Computed values

At the PBEsol level, CuNiO2 (space group No. 166) shows a DOS within ~0.2 eV of E_F of 0.542 states/eV per atom, an average Fermi velocity of 2.188 10⁵ m/s, a spin polarization near the Fermi level of 78.95 % and a largest on-site spin moment of 0.743 μ_B.
According to PBEsol, Lu3InC (space group No. 221) (+0.8% equibiaxial strain in (110)) has a DOS within ~0.2 eV of E_F of 0.139 states/eV per atom, an elastic strain energy of 1.649 meV/atom and an average of the two in-plane principal stresses (tension taken as positive) of 1.703 GPa.